First-principles data

Q: What does HSE06 give for CaAuIn<sub>3</sub> (space group I4mm, no. 107)?
A: The theoretical band gap is 0.00 eV.